First-principles data

* monoclinic TiNaKO3 [C2/c, monoclinic]: r2SCAN heat of formation -2.7 eV/atom
* Ca2PCl [R-3m]: r2SCAN+rVV10 heat of formation -2.0 eV/atom
* orthorhombic VCu2RbS4 [Ama2, orthorhombic]: r2SCAN heat of formation -1.0 eV/atom
* tetragonal Zr2Te [P4/nmm, tetragonal]: r2SCAN+D4 heat of formation -0.7 eV/atom
* YSbO2I2 [Cm]: r2SCAN+rVV10 heat of formation -2.0 eV/atom
* rhombohedral Cs4GeI3Br3 [R3c, rhombohedral]: r2SCAN+rVV10 heat of formation -1.5 eV/atom
* rhombohedral TiZrB2C [R3m, rhombohedral]: r2SCAN heat of formation -1.0 eV/atom
* RhVO4 [I41md]: r2SCAN+rVV10 heat of formation -1.9 eV/atom